compound  space group  case  method  result
ordered Cd0.5Zn0.5Te  I-42d, tetragonal  (110)-oriented surface  r2SCAN+rVV10  IP 5.48 eV
AuBaO2  C2/m, monoclinic  -  HSE06 with spin-orbit coupling where it matters, at 300 K  n-type DOS effective mass md* at the HSE06 level 2.71 mₑ
Mg4Cu8Ge4NTe15  Cm, monoclinic  (30-1)-oriented surface  r²SCAN  surface energy 0.39 J/m2
Cu3Co2  R-3m, rhombohedral  -  r²SCAN  ρ_calc 9.09 g/cm³; formation energy with respect to competing phases 105 meV/atom; energy of cohesion 4.13 eV/atom; DOS(EF) 0.50 per eV per atom
Zr15MoO32  P1  -  r²SCAN  volume 11.7 A^3/atom
Al2InPd5  Cmmm, orthorhombic  (221)-oriented surface  r²SCAN  work function φ 4.72 eV
Ba2Zr7O16  R-3  -  r2SCAN+rVV10  elongation of the Wulff shape 1.38; equilibrium morphology flatness 1; area fraction of the dominant facet family in the Wulff shape 84 %; ⟨γ⟩_Wulff 1.11 J/m2; energy of formation of a 5 nm nanocrystal -3.581 eV/atom; equilibrium crystal shape (ECS) sphericity Ψ 0.84
CuNbSi2  P4/nmm, tetragonal  -  r²SCAN  magnetic moment 0.00 μB/atom